Computed values

- TaVP₂O₁₀ [P4mm], at 2 GPa: r2SCAN theoretical bandgap energy 1.6 eV
- Mn₂Ga₂Se₅ [P3̄m1]: rVV10 (remark: not the ground state) minimum optical phonon frequency ω_min at the Γ point (imaginary modes negative) 29.09 cm-1
- Ti3Ir2NiIn2Si [Amm2], Pm order with 55% unlike pairs: r2SCAN density ρ 10.00 g/cc, average nearest-neighbour interatomic distance 2.549 Å, a 6.114 Å, lattice parameter b 12.62 Å, lattice parameter c 7.265 Å
- CoRu₇ [Fm3̄m]: TASK average DOS within approximately ±0.2 eV of the Fermi level 0.952 states/eV per atom
- Na₂AlNiO₄ [P2/m], at 6 GPa: PBEsol (remark: not the ground state) net spin moment 0.0 Bohr magnetons per atom
- ZrGe [P6₃/mmc]: HSE06 theoretical bandgap energy 0.0 eV [measured: ZrGe (Pnma): band gap = 0 eV (metallic, no gap)]
- Ti₂VIr₂CoAl₂ [P4̄m2], 33% unlike-species pairs, P4̄m2 ordering: r2SCAN volume per atom 14 A^3/atom
- Rb3K2AgSb2 [R-3m]: HSE06 volume per atom 40 A^3/atom
- cubic GeTe [Fm3̄m], at 2 GPa: HSE06 (remark: doubtful) theoretical bandgap energy 0.3 eV [measured: GeTe (amorphous) at ambient pressure: optical gap = 0.7 eV (amorphous)]
- Ti₈Co₇Ir [I4/mmm], at 4 GPa: HSE06 average DOS within approximately ±0.4 eV of the Fermi level 0.394 states/eV per atom, electron spin polarization in an energy window around E_F 59.95 %, highest spin moment of any atom 1.755 μB
- Mg₂Sn₂PAs₃ [Pm]: AK13 direction-averaged hole mass m_h (harmonic mean) 0.397 m_e
- MgLa₂ZrO₆ [R3̄], (0001) biaxial strain, ε = +1%: HSE06 theoretical bandgap energy 6.0 eV